{"formula": "ScPdCu", "sg": "I4mm", "xc": "HSE06", "remark": "doubtful: it includes the strain energy of another functional's geometry", "E_form [eV atom⁻¹]": -0.7}
{"formula": "Cs2Mg2Si2O7", "sg": "P-31m, trigonal", "xc": "r²SCAN", "E_form [eV atom⁻¹]": -2.6}